First-principles data

r²SCAN+rVV10 gives MoCl5 adsorbed on the α-quartz SiO2 (0001) surface (9.7 geminal silanols nm⁻²) (molecular adsorption, coverage 0.70 nm⁻²) a distortion energy of the surface on adsorption of 0.36 eV, an energy cost of distorting the adsorbate from its free geometry to its adsorbed geometry of 0.45 eV, an interaction energy between the distorted adsorbate and distorted surface of -1.69 eV, a nonlocal correlation contribution to the adsorption energy (dispersion) of -0.43 eV, a change in zero-point energy upon adsorption of 0.02 eV and an ω_max of the adsorbate (harmonic) of 409 cm^-1.